## Mo$_{3}$Ru (space group Pm$\bar{3}$n, No. 223), Ag-on-Ru substitution ($\mathrm{Ag_{Ru}}$), 1/8 substitution
DFT (PBEsol) results
substitution energy: 1.37 eV

## A15 Ta$_{3}$Au (space group Pm$\bar{3}$n, No. 223), Re-on-Ta substitution ($\mathrm{Re_{Ta}}$), 1/24 substitution
hybrid DFT (HSE06) results
substitution energy: -0.02 eV

## beta-FeSi$_{2}$, Hf-on-Fe substitution ($\mathrm{Hf_{Fe}}$) (site 2 of 2), 1/16 substitution
DFT (PBEsol) results
substitution energy: 3.35 eV

## InP, Sc-on-In substitution ($\mathrm{Sc_{In}}$), 1/16 substitution
WC results
remark: doubtful: it includes the strain energy of another functional's geometry
substitution energy: -1.24 eV

## rhombohedral Al$_{4}$C$_{3}$, Sb-on-C substitution ($\mathrm{Sb_{C}}$) (5-fold site), 1/27 substitution
r2SCAN+rVV10 results
substitution energy: 6.55 eV

## Ba$_{2}$Zn$_{6}$Sn$_{3}$ (space group P31m, No. 157), La-on-Ba substitution ($\mathrm{La_{Ba}}$), 1/6 substitution
r2SCAN+SOC results
remark: doubtful: it includes the strain energy of another functional's geometry
substitution energy: -0.40 eV

## MnCoPd$_{3}$Ni$_{3}$ (space group P4mm, No. 99), Li-on-Ni substitution ($\mathrm{Li_{Ni}}$) (next to 2 Co, 2 Mn, 6 Ni and 2 Pd), 1/12 substitution
r2SCAN+rVV10 results
remark: doubtful: the cells may be in different spin or electronic states, so their differences needn't come from the stated change
substitution energy: -0.07 eV

## Mg$_{2}$C$_{3}$ (space group C2/m, No. 12), Au-on-Mg substitution ($\mathrm{Au_{Mg}}$), 1/16 substitution
DFT (LDA) results
remark: doubtful: it includes the strain energy of another functional's geometry
substitution energy: 3.28 eV

## TaMoN (space group P4/nmm, No. 129), vanadium-on-Ta substitution, 1/8 substitution
DFT (LDA) results
remark: doubtful: it includes the strain energy of another functional's geometry
substitution energy: 0.50 eV

## LaScC (space group Pmmn, No. 59), Y-on-La substitution ($\mathrm{Y_{La}}$), 1/12 substitution
DFT (PBEsol) results
substitution energy: -0.19 eV

## NiAl$_{2}$O$_{4}$ (space group Fd$\bar{3}$m, No. 227), Zn-on-Al substitution ($\mathrm{Zn_{Al}}$), 1/16 substitution
DFT (PBEsol) results
substitution energy: 4.27 eV

## LiTaCoGa (space group F-43m), Hf substituting for Ta, 1 in 8
MS-PBEl results
remark: doubtful: it includes the strain energy of another functional's geometry
substitution energy: -0.17 eV

## Ba$_{5}$Ga$_{5}$Sn (space group P$\bar{6}$m2, No. 187), As-on-Sn substitution ($\mathrm{As_{Sn}}$), 1/4 substitution
DFT (PBEsol) results
substitution energy: -0.72 eV

## IrSn (space group P$\bar{3}$m1, No. 164), Mg-on-Sn substitution ($\mathrm{Mg_{Sn}}$), 1/18 substitution
DFT (LDA) results
remark: doubtful: it includes the strain energy of another functional's geometry
substitution energy: 0.85 eV

## Ruddlesden-Popper Ba$_{2}$ZrO$_{4}$ (space group I4/mmm, No. 139), Ir-on-Zr substitution ($\mathrm{Ir_{Zr}}$), 1/5 substitution
MS0 results
remark: doubtful: it includes the strain energy of another functional's geometry
substitution energy: 8.92 eV

## delafossite CuInO$_{2}$, Y-on-In substitution ($\mathrm{Y_{In}}$), 1/7 substitution
SevenNet-l3i5 (machine-learned potential) results
substitution energy: -4.76 eV

## La$_{2}$W$_{2}$O$_{9}$ (space group P$\bar{1}$, No. 2), Rh-on-W substitution ($\mathrm{Rh_{W}}$) (6-fold site), 1/4 substitution
hybrid DFT (HSE06) results
substitution energy: 8.54 eV

## Cd$_{4}$Hg$_{3}$S$_{5}$Se$_{2}$ (space group Cm, No. 8), Cl-on-Se substitution ($\mathrm{Cl_{Se}}$) (next to 3 Cd and 1 Hg), 1/6 substitution
GAM results
substitution energy: -0.67 eV

## Ti2C (space group I4_1/amd), potassium replacing titanium, substituted fraction x = 1/16
DFT (PBEsol) results
substitution energy: 6.10 eV

## BaAlBO$_{3}$F$_{2}$ (space group P$\bar{6}$2c, No. 190), P-on-O substitution ($\mathrm{P_{O}}$), 1/18 substitution
MACE-MPA-0+D3(BJ) (machine-learned potential) results
remark: doubtful
substitution energy: 7.63 eV

## Ca$_{4}$MgAg (space group P4/mmm, No. 123), Li-on-Ag substitution ($\mathrm{Li_{Ag}}$), 1/4 substitution
mBEEF results
substitution energy: 0.74 eV

## corundum-type V2O3 (space group R-3c), Hf substituting for V, 1 in 16
DFT (r2SCAN) results
remark: doubtful: two programs disagree under PBEsol
substitution energy: -2.31 eV

## NiSi (space group Pmmn, No. 59), Zn-on-Si substitution ($\mathrm{Zn_{Si}}$), 1/16 substitution
DFT (PBEsol) results
substitution energy: 0.41 eV

## ScRh$_{4}$ (space group C2/m, No. 12), La-on-Sc substitution ($\mathrm{La_{Sc}}$), 1/6 substitution
DFT (PBEsol) results
substitution energy: 1.68 eV

## SnZnCrSe$_{4}$ (space group Imma, No. 74), Au-on-Sn substitution ($\mathrm{Au_{Sn}}$), 1/4 substitution
DFT (r2SCAN) results
substitution energy: 1.06 eV

## HfPtSi (space group Pnma, No. 62), Bi-on-Hf substitution ($\mathrm{Bi_{Hf}}$), 1/8 substitution
MACE-MPA-0+D3(BJ) (machine-learned potential) results
substitution energy: 4.33 eV

## wurtzite CdS (space group P63mc), Ge substituting for Cd, 1 in 18
optB88-vdW results
remark: doubtful: it includes the strain energy of another functional's geometry
substitution energy: 1.28 eV

## Nb3Cr3C (space group Fd-3m), Ta substituting for Nb, 1 in 12
PET-OMat-S (machine-learned potential) results
substitution energy: -0.24 eV

## Mo$_{3}$Te$_{4}$ (space group R$\bar{3}$, No. 148), Cr-on-Mo substitution ($\mathrm{Cr_{Mo}}$), 1/12 substitution
MACE-MPA-0 (machine-learned potential) results
substitution energy: 0.50 eV

## AuAg2Sn (space group P4/mmm), In substituting for Ag, 1 in 16
DFT (PBEsol) results
remark: doubtful
substitution energy: 0.10 eV

## Al$_{4}$Hf$_{2}$NbC$_{6}$ (space group R$\bar{3}$m, No. 166), vanadium-on-Hf substitution, 1/8 substitution
SevenNet-l3i5 (machine-learned potential) results
substitution energy: 2.12 eV

## Pt$_{3}$Au (space group C2/m, No. 12), Cd-on-Au substitution ($\mathrm{Cd_{Au}}$), 1/9 substitution
DFT (r2SCAN) results
substitution energy: -1.07 eV